First-principles data

## NbNiSn (F-43m, No. 216), (110) surface plane, slab thickness = 10.5 Å
r2SCAN meta-GGA results
vacuum work function: 4.61 eV

## Ru2RhAl3 (P-3m1), (10-10) surface, 14.6 Å film
mBEEF results
vacuum work function: 4.54 eV

## LaAg2Zn (R-3m, No. 166), (11-20) surface plane, slab thickness = 6.9 Å
optPBE-vdW results
vacuum work function: 3.70 eV

## VW (Fd-3m, No. 227), (001) surface plane, slab thickness = 12.2 Å
r2SCAN meta-GGA results
vacuum work function: 3.68 eV

## CaScTaIr2, (100) film, about 9 Å thick, with Rh for the outermost Ir
HSE06 hybrid DFT results
remark: doubtful
vacuum work function: 3.39 eV

## Pt2In3 (P-3m1, No. 164), (10-10) surface plane, slab thickness = 11.8 Å
MS0 results
vacuum work function: 4.62 eV

## Ti5Ru3, (110)-cut slab, roughly 9 Å in thickness, outermost Ru sites occupied by Mn
HSE06 hybrid DFT results
vacuum work function: 4.49 eV

## Hf2ZnIn, (110)-cut slab, roughly 8 Å in thickness, outermost In sites occupied by Ga
GGA-PBEsol results
vacuum work function: 3.84 eV

## Ba2Pt2In (C2/c, No. 15), (010) surface plane, slab thickness = 9.3 Å
GGA-PBEsol results
vacuum work function: 2.73 eV

## RuPdGa2 (Fm-3m), (110) surface, 10.7 Å film
HSE06 hybrid DFT results
vacuum work function: 4.80 eV

## Pt4Ni5, (100)-cut slab, approx. thickness: 8 Å, orientation: {110} (parent cubic basis), substitution: Cu for outermost Ni
GGA-PBEsol results
vacuum work function: 5.02 eV

## Pt3Ag2 (I4/mmm, No. 139), (101) surface plane, slab thickness = 8.3 Å
r2SCAN+SOC results
vacuum work function: 4.82 eV

## SrCaAg2 (P4/mmm, No. 123), (110) surface plane, slab thickness = 10.6 Å
DFT-LDA results
vacuum work function: 2.08 eV

## Ni4Cu (I4/m, No. 87), (110) surface plane, slab thickness = 3.9 Å
HSE06 hybrid DFT results
remark: doubtful
vacuum work function: 4.04 eV

## Au2Ag8In (C2/m, No. 12), (110) surface plane, slab thickness = 7.9 Å
AM05 results
vacuum work function: 4.07 eV

## Fe4Ge, (110)-cut slab, ~9 Å thick
HSEsol results
remark: doubtful
vacuum work function: 3.86 eV

## NbTi2C3 (P-3m1), (10-10) surface, 8.0 Å film
GGA-PBEsol results
vacuum work function: 3.99 eV

## NpPt (Cmcm, No. 63), (010) surface plane, slab thickness = 20.6 Å
DFT-LDA results
vacuum work function: 3.33 eV

## LaNi2Zn5, (010) film, about 7 Å thick (on the ordered crystal's own axes), with Cd for the outermost Zn
r2SCAN meta-GGA results
vacuum work function: 3.69 eV

## Ta2AlC MAX phase, (11-20) surface plane, slab thickness = 6.1 Å
GGA-PBEsol results
vacuum work function: 3.85 eV

## La2GaAl2Ge (P-6m2, No. 187), (11-20) surface plane, slab thickness = 8.6 Å
optB88-vdW results
vacuum work function: 3.56 eV

## Ti2V2C3N (R-3m), (11-20) surface, 5.9 Å film
GGA-PBEsol results
vacuum work function: 4.09 eV

## Ta3W2Mo3 (Immm, No. 71), (100) surface plane, slab thickness = 4.8 Å
BLYP results
vacuum work function: 2.85 eV

## TiVO4 (Pmma, No. 51), (110) surface plane, slab thickness = 6.6 Å
WC results
vacuum work function: 5.25 eV

## ZrTi2Se6 (C2/m, No. 12), ultrathin sheet, 2-layer stack
DFT-LDA results
vacuum work function: 5.63 eV

## LuAu3, (100) film, about 7 Å thick, with Cu for the outermost Au
HSE06 hybrid DFT results
vacuum work function: 3.76 eV

## V5Ru2Fe (I4/mmm, No. 139), (100) surface plane, slab thickness = 6.2 Å
GGA-PBEsol results
vacuum work function: 4.81 eV

## CoPt3, (111) film, about 11 Å thick, with Ti for the outermost Co
GGA-PBEsol results
vacuum work function: 5.37 eV

## Nb3Au2, (110)-cut slab, roughly 10 Å in thickness, outermost Nb sites occupied by V
GGA-PBEsol results
vacuum work function: 4.67 eV

## Y2ZnIn (Fm-3m), (110) surface, 10.3 Å film
GGA-PBEsol results
vacuum work function: 3.71 eV

## Hf3Pd2NiGaAl2, (010)-cut slab, ~12 Å thick ({10-10} of the parent hexagonal lattice), outermost Pd replaced by Pt
optB88-vdW results
vacuum work function: 4.46 eV

## PtCu3 (P63/mmc, No. 194), (0001) surface plane, slab thickness = 6.3 Å
r2SCAN+SOC results
remark: doubtful
vacuum work function: 5.13 eV